Simulation summary

Calculations on Al2WC3 (space group No. 36) with r²SCAN yield a formation energy of 0.06 eV/atom.
With r²SCAN, we obtain for Co8Ta5Ti3Li3Si8 (space group No. 38) a formation energy of -0.59 eV/atom.
With r²SCAN, we obtain for Pd2Ni9B10 (space group No. 12) a formation energy of -0.22 eV/atom.
With r²SCAN+rVV10, we obtain for ScCu4O5 (space group No. 87) a formation energy of -1.37 eV/atom.
Calculations on Na3Ga3(TeO6)(AsO4)2 (space group P321) with GGA-PBEsol yield a formation energy of -1.65 eV/atom.
With r²SCAN, we obtain for Mg2Hf2C (space group P-3m1) a formation energy of -0.45 eV/atom.
Calculations on RuNbO4 (space group P-421m) with r²SCAN yield a formation energy of -2.13 eV/atom.
Calculations on TiEuO3 (space group No. 140) with r²SCAN yield a formation energy of -3.47 eV/atom.
Calculations on Zr3LiC2O2 (space group No. 166) with r²SCAN yield a formation energy of -1.98 eV/atom.
With r²SCAN+rVV10, we obtain for La2HfTe4Se (space group Pnma) a formation energy of -1.65 eV/atom.
With r²SCAN, we obtain for Al2Ge2O7 (space group P21/c) a formation energy of -2.44 eV/atom.
With r²SCAN, we obtain for Ga2HfMgSc2B7 (space group No. 166) a formation energy of -0.69 eV/atom.